First-principles data

Crystal, System, Method, Remark, Result
amorphous Ga-Zn oxide (Ga:Zn = 5:1), "Ga atom (bonded to 4 O at 1.77 to 1.93 Å), defect-free, quenched sample 3", DFT-r2SCAN, such values missed their lab check; a learned potential made the glass, quadrupole coupling C_Q of ⁷¹Ga -32.8 MHz; field-gradient asymmetry η 0.59
Al/P co-doped tetragonal HfO2 (P42/nmc) with 3.12% Al and 3.12% P on the cation sites, "zero stress, one Hf30AlPO64 special quasirandom structure (SQS)", DFT-r2SCAN, "the same calculation in r2SCAN+rVV10 missed its lab check; the tetragonal cell is distorted, and is tetragonal only on average", mean static permittivity (at fixed strain) 37.8; lowest principal static permittivity (at fixed strain) 20.9; middle principal static permittivity (at fixed strain) 43.5; highest principal static permittivity (at fixed strain) 48.9